PbSb2O6-type calcium metaantimonate(2-1-12) slab by r2SCAN → surface energy 1.17 J/m²